IGZO (ZnInGaO4) in No. 160, Fe-on-Zn substitution, ordered cell, q = +1, 5 unpaired spins, no phonon-electron scattering, n_def = 1e20 cm⁻³, 300 K, BTE-RTA
functional: PBEsol (partly with r2SCAN force constants) + T-matrix and Boltzmann transport
remark: the same calculation in r2SCAN missed its lab check on dopants that give free carriers; the defect's scattering is probably a little low; leaves out scattering by the defect's spin or reorientation; the real, disordered material conducts heat much less well
phonon mean free path (below which 50% of the heat is carried): 170 nm